Calculated properties

According to rev-vdW-DF2, NO on P's site in free-standing monolayer phosphorene (remark: not checked against measurements) has a formation energy when neutral (from N2 gas, O2 gas and black P) of -1.92 eV and a neutral defect formation enthalpy with μ_P from the monolayer and μ of other species from their elements of -1.82 eV.
According to r2SCAN+rVV10, Ta adatom on a freestanding 2H-MoS2 monolayer (remark: the same atoms are lower as another defect; not checked against measurements) has a neutral defect formation energy referenced to bcc Ta of 4.90 eV.
At the rev-vdW-DF2 level, Sn on W's site beside an adatom of H in free-standing monolayer 2H-WSe2 (remark: the same atoms are lower as another defect; not checked against measurements) shows a formation energy when neutral (from α-Sn, H2 gas and bcc W) of 4.46 eV.
According to rev-vdW-DF2, a complex of two neighboring C_S defects, one in each S plane, in free-standing single-layer 2H-WS2 (remark: a lower bound, as the guest's own compounds aren't counted; not checked against measurements) has a formation energy in the neutral charge state in the W-rich limit, with C referenced to graphite of 4.44 eV and a formation energy in the neutral charge state in the S-rich limit, with C referenced to graphite of 6.93 eV.
According to DFT-HSE06, Si substitutional at the Sn site of freestanding single-layer SnO (remark: the same atoms are lower as another defect; not checked against measurements) has a formation energy when neutral (from diamond-structure Si and α-Sn) of -0.96 eV.
According to rev-vdW-DF2, OH on Se's site in free-standing monolayer SnSe (puckered) (remark: a carrier spreads over the cell; a lower bound, as the guest's own compounds aren't counted; not checked against measurements) has an E_f(q=0) under Sn-rich conditions with O and H from O2 and H2 gas, respectively of -1.66 eV and an E_f(q=0) under Se-rich conditions with O and H from O2 and H2 gas, respectively of -0.97 eV.
According to rev-vdW-DF2, Pd adatom on freestanding monolayer 1T-HfSe2 (remark: not checked against measurements) has a ΔHf(q = 0) vs fcc Pd of 0.66 eV.
According to r2SCAN+rVV10, OH substituting for Te in freestanding single-layer GaTe (remark: a lower bound, as the guest's own compounds aren't counted; not checked against measurements) has an E_f(q=0) under Ga-rich conditions with O and H from O2 and H2 gas, respectively of -1.66 eV and an E_f(q=0) under Te-rich conditions with O and H from O2 and H2 gas, respectively of -0.95 eV.
According to DFT-HSE06, P substitutional at the O site of freestanding single-layer BiOCl (remark: not checked against measurements) has a formation energy when neutral (from black P and O2 gas) of 5.70 eV.
At the DFT-HSE06 level, Hf_Se in free-standing monolayer 2H-MoSe2 (remark: a lower bound, as the guest's own compounds aren't counted; not checked against measurements) shows an E^f[D^0] at the Mo-rich limit, with hcp Hf as the Hf reservoir of 1.36 eV and an E^f[D^0] at the Se-rich limit, with hcp Hf as the Hf reservoir of 2.52 eV.
At the DFT-HSE06 level, Al at the Ge site of monolayer GeSe in its puckered, phosphorene-type phase (free-standing) (remark: not checked against measurements) shows a formation energy when neutral (from fcc Al and diamond-structure Ge) of -0.60 eV.
At the rev-vdW-DF2 level, O on B's site beside O on N's site in free-standing monolayer h-BN (remark: the same atoms are lower as another defect; depends on the cell's size; not checked against measurements) shows a formation energy when neutral (from O2 gas, α-B and N2 gas) of 2.95 eV.